We ran r²SCAN on rhombohedral GaAlSb2 (R3m) and found that its ΔHf is -0.2 eV per atom.
When Ti4Ru (R-3m) is calculated with PET-OMat-S (machine-learned potential), the volume per atom is 16 Å³ per atom.
We ran mBEEF on monoclinic ScInN2 (C2/m) and found that its ΔHf is -0.9 eV per atom.
We ran PET-OMAD-S (machine-learned potential) on rhombohedral Ga5As4Sb (R3m) (P = 6 GPa) (remark: without LO-TO splitting) and found that its maximum zone-center phonon frequency (no LO-TO splitting) is 286 1/cm.
We ran r2SCAN0 on monoclinic Al2SeS (Cm) and found that its calculated Eg^dir is 4.058 eV.
When In3Ga5P2As6 (R3m) (+2.4% shear strain between [1-100] and [0001]) is calculated with GGA-PBEsol, the strain energy Es is 1.308 meV per atom and the shear stress is 0.723 GPa.
We ran OFR2 on rhombohedral Ge9C (R3m) (+1.6% uniaxial strain parallel to [0001]) and found that its calculated band-gap energy is 0.0 eV.
When Mo2SiGe (Pmmm) is calculated with PBEsol+DMFT, the long-time d-shell moment in the paramagnet (maximum over sites) is 0.159 Bohr magnetons, the maximum short-time (τ = 0) d-shell moment is 1.749 Bohr magnetons and the mass enhancement factor is 1.141.
When rhombohedral MgCd4SeTe4 (R3m) is calculated with r2SCAN50, the calculated Eg^dir is 3.655 eV.
When LiNbO3-type magnesium titanium trioxide is calculated with GGA-PBEsol, the calculated band-gap energy is 3.4 eV. Experiment gives MgTiO3 (R-3) a band gap of 3.7 eV (298 K).
We ran GGA-PBEsol on trigonal Ni3AuSn2 (P-3m1) and found that its elastic stiffness c33 is 238.1 GPa, its elastic stiffness c44 is 30.39 GPa, its direction-averaged ωp is 5.644 eV, its Drude ħω_p (ab-plane component) is 6.048 eV, its intraband plasma frequency ωp (E ∥ c) is 4.734 eV and its bulk resistivity × MFP, directional mean is 10.54 10⁻¹⁶ Ω m².
When Au2In2BiSb (R3m) is calculated with SCAN, the D(E) averaged from about 0.2 eV below to about 0.2 eV above EF is 0.380 states/eV per atom.
When orthorhombic TiNbO4 (Cmmm) is calculated with PBEsol+DMFT, the long-time d-shell moment in the paramagnet (maximum over sites) is 0.200 Bohr magnetons, the maximum short-time (τ = 0) d-shell moment is 1.444 Bohr magnetons and the mass enhancement factor is 1.188.
When trigonal CdHg2Zn3Te6 (P3m1) is calculated with HSE, the calculated Eg^dir is 0.817 eV.
When cubic VGe (P2_13) is calculated with HSE, the calculated band-gap energy is 0.0 eV.
We ran LDA on Y2ScInN4 (Pmmm) and found that its ΔHf is -1.8 eV per atom.
When tetragonal MgZr2Ga (P4/mmm) is calculated with WC (remark: doubtful), the avg. Fermi velocity vF is 3.328 10⁵ m/s.
We ran r²SCAN on chalcopyrite silver thioaluminate (-2% uniaxial strain parallel to [001]) and found that its strain averaged over the two transverse directions is 0.798 %.
We ran MS-PBEl on tetragonal YZr2Rh (P4mm) and found that its ΔHf is -0.4 eV per atom.
When MgZn3Se3Te (Amm2) (+3% biaxial strain in the (001) plane) is calculated with GGA-PBEsol (remark: without LO-TO splitting), the maximum zone-center phonon frequency (no LO-TO splitting) is 273 1/cm.
We ran r²SCAN on alpha-wolfram (+0.5% uniaxial strain parallel to [111]) and found that its cell parameter a is 3.170 Å, its volumetric mass density is 19.16 g/cc, its nearest-neighbor distance averaged over all atoms is 2.741 Å, its minimum first-shell coordination distance d_min of W is 2.741 Å, its maximum distance from W to its first-shell neighbors is 2.758 Å and its strain averaged over the two transverse directions is -0.171 %. Experiment gives unstrained W (Im-3m) a density of 19.3 g/cm³ (bulk). Experiment gives unstrained W (bcc, Im-3m) a = 3.17 Å (298 K).
When trigonal Ti3S2Se4 (P-3m1) is calculated with rVV10, the ΔHf is -1.2 eV per atom.
When rhombohedral FrOsF6 (R-3m) (-1% isotropic strain within the (10-10) plane) is calculated with r2SCAN+D3(BJ)-ATM, the calculated band-gap energy is 2.1 eV.
We ran GGA-PBEsol on Zn3SSeTe (Imm2) and found that its volume per atom is 23 Å³ per atom.
We ran HSE on orthorhombic InAl3P3Sb (Amm2) (cell parameters taken from GaAl3P3Sb) and found that its calculated Eg^dir is 0.628 eV.
When tetragonal SrZn3Ga (I4mm) is calculated with r²SCAN, the D(E) averaged from about 0.2 eV below to about 0.2 eV above EF is 0.407 states/eV per atom.
When orthorhombic Ca2Pt2Cd (Immm) is calculated with r²SCAN, the room-temperature resistivity is 11 μΩ·cm.
When rhombohedral Sc4In3N7 (R-3m) is calculated with DD-PBE0+SOC, the calculated Eg^dir is 1.712 eV.
We ran GGA-PBEsol on trigonal Mg2Zn2SSe3 (P3m1) (+2% uniaxial strain parallel to [11-20]) and found that its static dielectric constant κ is 9.
When BeCd2ZnTe4 (I-4) is calculated with HSE, the calculated Eg^dir is 2.241 eV.
We ran r²SCAN on orthorhombic HfWTi2Si4 (Pmm2) and found that its ΔHf is -0.3 eV per atom.
We ran PET-OMAD-S+D3(BJ) (machine-learned potential) on monoclinic TeSe2 (C2) (-0.75% isotropic strain within the (010) plane) (remark: doubtful: it relaxed to a cell whose proportions differ from the given one's by over 8%) and found that its volume per atom is 24 Å³ per atom.